Calculated properties

At the r2SCAN level, Ta11Al4 (P2/m) shows a V/N of 17 Å³ per atom.
At the r²SCAN+U+rVV10 level, Zn(IO₃)₂ (P2₁) shows a V/N of 14 Å³ per atom.